Calculated properties

Calculations on AgMgSn in I4mm with PET-MAD-S 1.6 (machine-learned potential) yield a c44 of 10.96 GPa, a ν_VRH of 0.383, a polycrystalline longitudinal sound velocity of 3.389 km/s, a transverse elastic wave velocity in the polycrystal of 1.478 km/s and an elastic Debye temperature θ_D of 180.3 K.

Calculations on rhombohedral Ti3Si4C7 in R3m with HSE12s+SOC yield a volume of 11.3 Å³/atom.

Calculations on tetragonal ZrZnAl2 in P4/mmm (P = 1.5 GPa) with r2SCAN yield a lowest zone-center optical phonon frequency (negative if imaginary) of 140.1 cm^-1.

Calculations on rhombohedral In3GaPSb3 in R3m with r2SCAN yield an E_form of -0.23 eV per atom.

Calculations on hexagonal AlIn2As3 in P6322 with r2SCAN yield a density of states within about 0.4 eV of the Fermi energy of 0.355 states/eV per atom, a highest Γ-point phonon frequency of the simulation cell of 203.1 cm^-1 and an energy relative to the composition-weighted average of AlAs and InAs in their P63/mmc forms of 61.87 meV atom⁻¹.

Calculations on rhombohedral Pb3ZnSTe3 in R3m (lattice parameters set to Pb3CdSTe3 values) with TPSS (remark: doubtful: a control may not isolate what it is meant to, or may not be quite as described) yield a calculated lowest direct band-gap energy E_dir of 0.826 eV.

With r2SCAN, we obtain for hexagonal Nb2WAlC2 in P63mc a density ρ of 8.940 g/cc, a mean nearest-neighbor separation of 2.269 Å, a lattice constant a of 3.080 Å, a unit cell dimension c of 19.02 Å and an average W-site bond length (3 nearest neighbors) of 2.119 Å.

With HSE06, we obtain for orthorhombic In4AlP4As in Imm2 (under biaxial strain of -1.5% in the (010) plane) a distance from aluminum to the furthest atom in its first coordination sphere of 2.466 Å and a perpendicular strain ε_⊥ along the (010) normal of 1.052 %.

Calculations on trigonal BaInAlGe2 in P3m1 with PBEsol (remark: doubtful) yield a bare in-plane plasma frequency ω_p,ab of 1.970 eV.

With MS2, we obtain for tetragonal HfPtAu2 in P4/mmm a density of states within about 0.2 eV of the Fermi energy of 0.958 states/eV per atom and a mean Fermi velocity ⟨v_F⟩ of 3.063 10⁵ m/s.

Calculations on monoclinic TiTa4Mo in C2/m (uniaxially strained by -0.75% along [100]) with r2SCAN yield a density of states within about 0.2 eV of the Fermi energy of 1.219 states/eV per atom, a ΔE vs. the undeformed cell of 0.546 meV atom⁻¹ and a uniaxial stress (tension positive) of -1.335 GPa.

Calculations on AgAl3 in Pmmm with PBEsol yield a volume of 16.3 Å³/atom.